When AlC$_2$V$_4$Zn (space group P$\bar{6}$m2) (on the lattice of V4AuAlC2) is calculated with r²SCAN (remark: doubtful: the k-mesh, or the interpolation on it, may be too coarse), the electron-phonon coupling constant λ is 0.411.